Simulation summary

The reaction MoOCl4 → MoCl4* + O* (in which further bonds part too) on fluorine-terminated TiN(111) with fluorine on every site that the next nitrogen layer would occupy (in-plane cell area 0.93 nm², pressure of the gas 10 Pa) was studied in transition-state theory on optB88-vdW//r²SCAN+rVV10 (remark: r2SCAN+rVV10 missed its lab check on sticking probabilities; a structure isn't fully relaxed; its electronic state is in doubt; other bonds change too; the path was followed in a higher electronic state; the saddle may be that of another motion), where its log10 of the reverse rate constant in s⁻¹ (250 °C) equals -3.5 and its log10 of the reaction probability per collision (250 °C) equals -0.9.